First-principles data

crystal  space group  case  method  result
AuCaGe  No. 187  -  DFT-r2SCAN  rigidity modulus 39 GPa; Young's modulus E 98 GPa
H4Li2Zn  No. 227  -  DFT-r2SCAN  V/N 9 A^3/atom
Cu6Eu2P5  No. 139  -  DFT-r2SCAN  largest atom-resolved magnetic moment 6.72 Bohr magnetons; saturation magnetization 0.80 T; absolute spin polarisation at the Fermi level 38 %; E(lowest non-FM order) − E(FM) 1 meV per magnetic atom
tungsten trioxide  No. 14  -  DFT-r2SCAN  rigidity modulus 48 GPa; Young's modulus E 108 GPa
CsH2NaSe2  No. 87  -  r2SCAN+rVV10  V/N 25 A^3/atom
CuGeLu  No. 194  spin-unpolarized  DFT-r2SCAN  crystallographic density D_x 9.60 g cm⁻³; cohesion energy 4.73 eV atom⁻¹; electronic DOS g(E_F) 0.25 per eV per atom
YAP (yttrium orthoaluminate)  -  -  diffusion Monte Carlo on cohesion (with LDA's fixed nodes)  atomisation energy per atom calculated with diffusion QMC 6.91 eV atom⁻¹
selenium monosulfide  No. 5  -  G0W0 with spin-orbit coupling  theoretical band gap 2.4 eV
La2S2Se  No. 62  -  DFT-HSE06  decomposition energy (negative if stable) 28 meV per atom
Ba4Cd3O4S3  No. 160  -  DFT-HSE06  theoretical lowest direct bandgap 3.02 eV
Ge3Hg6Se11  No. 1  -  DFT-r2SCAN  V/N 29 A^3/atom
RhGeS  P21/c  -  DFT-PBE  V/N 17 A^3/atom
Ga2Sc  No. 191  -  DFT-PBE  net magnetization 0.0 μ_B/atom
BaBeHP  No. 156  -  DFT-r2SCAN  crystallographic density D_x 4.25 g cm⁻³; decomposition energy (negative if stable) -8 meV per atom; cohesion energy 3.70 eV atom⁻¹
IMnNi  No. 129  -  r2SCAN+rVV10  V/N 21 A^3/atom
GdMgAu  P-62m  -  r2SCAN+rVV10  rigidity modulus 27 GPa; Young's modulus E 73 GPa